anatase TiO2, (112) film at +0.5% biaxial strain, space group C2/c, the ideal anatase cell's axes a ≤ b, single domain at 0 K and fixed strain | LDA (remark: the same calculation in r2SCAN+rVV10 missed its lab check) | Tr(ε_static)/3 45.4 | static out-of-plane permittivity 46.0 | static κ along the a axis 54.2 | total (electronic + ionic) dielectric constant along b 54.2 | static permittivity εc 27.8
an O vacancy in amorphous In-Ga-Zn oxide (In:Ga:Zn = 5:1:6), 162-atom sample no. 5, Fermi level at the conduction band minimum, against ½O2 | HISS (remark: a learned potential made the glass; not checked against measurements) | formation energy of the most stable site plus percolation barrier for migration, charge +2 4.26 eV
interstitial O in amorphous InGaZnO4 (cooling rate of 270 × 10¹² K/s), averaged over sites | HSE06 (relaxed in HSE06) (remark: a learned potential made the glass; not checked against measurements, and a related check on crystals missed) | acceptor level (0/1−) below Ec 0.80 eV | double acceptor level (1−/2−) below Ec 1.35 eV | transition level (0/2−) above Ev 1.46 eV | acceptor level (0/1−) above Ev 1.73 eV | double acceptor level (1−/2−) above Ev 1.19 eV
the reaction Al(Me-amd)Cl2* → Al(Me-amd)Cl* + Cl* on Al/Sc-terminated Al3Sc(111), Me-amd: N,N'-dimethylacetamidinate | r²SCAN+rVV10//rev-vdW-DF2 (remark: this method puts whole depositions too far uphill; a pose with a barely broken bond is lower) | ΔE_rxn (species adsorbed separately) -0.36 eV